First-principles data

Q: What does r2SCAN+SOC give for the (101) surface of Ta3WMo2 (P4/mmm) (9.1 Å film)?
A: The density of states within about 0.2 eV of the Fermi level is 0.798 states/eV per atom.

Task: estimate the r²SCAN result for YScPd$_{4}$Sn$_{2}$(11-20) surface (R-3m) (11.6 Å film).
Answer: density of states within about 0.2 eV of the Fermi level 0.466 states/eV per atom

Q: What does r2SCAN+D3(BJ)-ATM give for ScNb$_{2}$Si$_{2}$(100) surface (P4/mbm) (17.1 Å film)?
A: The density of states within about 0.2 eV of the Fermi level is 0.626 states/eV per atom.

Task: estimate the MS1 result for Sr$_{2}$Au$_{2}$Al (Fdd2).
Answer: density of states within about 0.2 eV of the Fermi level 0.620 states/eV per atom

Task: estimate the r²SCAN result for NbV$_{4}$Mn$_{5}$(101) surface (P4/mmm) (5.6 Å film).
Answer: density of states within about 0.2 eV of the Fermi level 0.840 states/eV per atom

Q: What does PBEsol give for Mn$_{4}$Al$_{3}$(101) surface (I4/mmm) (8.4 Å film)?
A: The density of states within about 0.2 eV of the Fermi level is 0.693 states/eV per atom, the spin polarisation near the Fermi level is 8.12 % and the largest spin moment on one atom is 3.068 μB.

Q: What does r²SCAN give for rock-salt tantalum carbide(001) surface (11.1 Å film)?
A: The density of states within about 0.2 eV of the Fermi level is 0.310 states/eV per atom.

Task: estimate the BLYP result for Y$_{3}$AgAl$_{3}$Ge$_{2}$(10-10) surface (P-62m) (18.1 Å film).
Answer: density of states within about 0.2 eV of the Fermi level 0.465 states/eV per atom

Task: estimate the r²SCAN result for V$_{3}$Mo$_{8}$(100) surface (C2/m) (4.7 Å film).
Answer: density of states within about 0.2 eV of the Fermi level 0.957 states/eV per atom

Q: What does GAM give for Mg$_{3}$HfNi$_{4}$(110) surface (P4/mmm) (6.5 Å film) (remark: doubtful)?
A: The density of states within about 0.2 eV of the Fermi level is 0.567 states/eV per atom.

Q: What does HSE06 give for BaPdCuGa$_{2}$(110) surface (P4/nmm) (6.5 Å film)?
A: The density of states within about 0.2 eV of the Fermi level is 0.333 states/eV per atom.

Task: estimate the optB88-vdW result for Z-phase NbCrN(110) surface (8.5 Å film).
Answer: density of states within about 0.2 eV of the Fermi level 0.455 states/eV per atom

Task: estimate the r²SCAN result for SrLaSi$_{3}$(100) surface (Cmcm) (9.0 Å film) (remark: doubtful).
Answer: density of states within about 0.2 eV of the Fermi level 0.697 states/eV per atom

Task: estimate the HSE12 result for Y$_{2}$ScAu$_{2}$ (P4/mbm).
Answer: density of states within about 0.2 eV of the Fermi level 0.995 states/eV per atom

Q: What does v2-sregTM give for Ti$_{4}$Ru$_{5}$Ge(101) surface (P4/mmm) (11.9 Å film)?
A: The density of states within about 0.2 eV of the Fermi level is 0.442 states/eV per atom.

Task: estimate the PBEsol result for the (001) surface of Zr2Nb (P4/nmm) (11.3 Å film).
Answer: density of states within about 0.2 eV of the Fermi level 1.555 states/eV per atom

Task: estimate the v2-sregTM result for Ta$_{2}$Rh(101) surface (I4/mcm) (11.9 Å film).
Answer: density of states within about 0.2 eV of the Fermi level 0.954 states/eV per atom

Task: estimate the HSE06 result for Zr$_{3}$NbPd$_{2}$ (P4/mmm).
Answer: density of states within about 0.2 eV of the Fermi level 0.856 states/eV per atom

Task: estimate the SCAN+rVV10 result for ScPt$_{2}$In(110) surface (P4/mmm) (21.9 Å film).
Answer: density of states within about 0.2 eV of the Fermi level 0.368 states/eV per atom

Q: What does LDA give for the (110) surface of FeCr2Se4 (C2/m) (6.8 Å film)?
A: The density of states within about 0.2 eV of the Fermi level is 0.885 states/eV per atom, the spin polarisation near the Fermi level is -8.47 % and the largest spin moment on one atom is 3.210 μB.

Q: What does HISS give for the (110) surface of La3Ni3Ge2 (Cmcm) (7.8 Å film)?
A: The density of states within about 0.2 eV of the Fermi level is 0.411 states/eV per atom.

Q: What does LDA give for Pt$_{2}$CuGa(100) surface (I4/mmm) (4.0 Å film) (remark: doubtful)?
A: The density of states within about 0.2 eV of the Fermi level is 0.494 states/eV per atom.

Task: estimate the HSE06 result for NbW$_{2}$Mo$_{8}$(100) surface (C2/m) (5.6 Å film).
Answer: density of states within about 0.2 eV of the Fermi level 0.776 states/eV per atom

Q: What does r2SCAN+D3(BJ)-ATM give for YScCu$_{2}$Ga$_{2}$(11-20) surface (P-3m1) (6.4 Å film)?
A: The density of states within about 0.2 eV of the Fermi level is 0.811 states/eV per atom.